{"compound": "β-Si3N4", "system": "silicon interstitial, charge -1, spin 1/2, about Cs symmetry, nucleus: N with 3 Si at 1.74 to 1.76 Å, 2.89 Å from the atom with the most spin", "method": "DD-PBE0 on HSE06 geometries", "isotropic ¹⁴N hyperfine coupling a [MHz]": -1.12, "axial ¹⁴N hyperfine coupling b (A∥ = a + 2b) [MHz]": -0.17, "quadrupole coupling eQVzz/h of ¹⁴N [MHz]": -2.74, "net spin on the atom (in its Voronoi cell) [electrons]": -0.003}